compound & space group & system & theory & result \\
\hline
In$_{3}$AgRh$_{2}$La$_{3}$ (10-10) surface & P-62m & 13.1 Å thick film & r²SCAN+rVV10 & workfunction 2.8 eV \\
Cu$_{4}$Si$_{2}$Se$_{5}$S & Cm & - & HSE06 & effective mass of electrons 0.19 mₑ \\
Pt$_{2}$IrMn & P4/mmm & - & LDA & DOS within ~0.4 eV of E$_{F}$ 0.944 states/eV per atom; largest local magnetic moment (spin contribution) 3.461 μ_B \\
ordered Mg$_{0.5}$Cd$_{0.5}$Se & P-4m2 & - & r²SCAN+D3(BJ)-ATM & effective mass of electrons 0.17 mₑ \\